With r2SCAN+U, we obtain for K2NiF4-type CoLaO₄Sr in No. 107 a volume of 12.7 Å³ per atom.

Calculations on BaO₈PtV₂ in No. 12 with r2SCAN yield a volume of 15.2 Å³ per atom.

With r2SCAN, we obtain for NbO₈Te₂Y in No. 64 a volume of 14.0 Å³ per atom.

With r2SCAN, we obtain for A15 Nb₃Te a volume of 18.3 Å³ per atom.